Simulation summary

| compound | symmetry | functional | volume per atom [A^3/atom] |
|---|---|---|---|
| ordered Cd2NBr0.5I0.5 | R-3m, rhombohedral | HSE06 | 20 |